First-principles data

| crystal | space group | case | method | remark | result |
|---|---|---|---|---|---|
| strontium difluoride | No. 225 | CaF2-type, under pure shear stress on (111) along [11-2] | r²SCAN | - | modulus of rigidity at low strain 37 GPa |
| wurtzite GaN | P63mc | Mn on Ga's site next to a vacancy of N, in its lowest form at each charge | HSE06 | not checked against measurements | (0/-1) charge transition level above the VBM at -1.5% hydrostatic volume change 3.082 eV; Fermi level above EV at which the stable charge state changes between 0 and -1, with -2% biaxial strain in the (001) plane 2.822 eV; defect level E(0/-1) − Ev in the most stable orientation, uniaxially stressed along [100] to -1% strain 3.024 eV; defect level E(0/-1) − Ev in the most stable orientation, uniaxially stressed along [100] to +1% strain 3.031 eV |
| the reaction NH* → H* + N* on Al/Ru-terminated RuAl(110) | - | - | rev-vdW-DF2 | this method missed its lab check | Ea from the adsorbed reactant 1.23 eV |
| O vacancy near the interface of a-Al2O3 on ML MoS2 | - | at a depth of 6.2 Å in amorphous Al2O3 from interface 1, 3-fold coordinated by Al | HSE06+D3(BJ) | one site in one model; a nearby site is lower; a lower state of another sort isn't counted; includes a wider rearrangement of the stack; not converged with the cell's size; a lower structure may be missing; this method missed its lab check | effective correlation energy U_eff at charge state +1 -0.85 eV |